- LiLuSTe (P3m1): HISS Debye temperature derived from elastic moduli 211.4 K